{"formula": "monoclinic Pb2CaB2Se6", "sg": "C2/m, No. 12", "xc": "N12", "formation enthalpy [eV per atom]": -0.4}